Computed values

We ran transition-state theory on rev-vdW-DF2//r2SCAN+rVV10 on the reaction O-H* + Ru(dmpd)2 → O-Ru(dmpd)* + Hdmpd (Ru(dmpd)2 = bis(2,4-dimethylpentadienyl)ruthenium) on a-SiO2 with a surface OH coverage of 4.1 per nm² (1.45 nm² cell, gas at 10 Pa) (remark: not checked against measurements; one patch of a glass that a learned potential made; the slab has a lower form) and found that its Arrhenius activation energy for product desorption into the gas phase at 250 °C is 1.39 eV and its log10(k_des/s⁻¹) of the gaseous product at 250 °C is 6.3.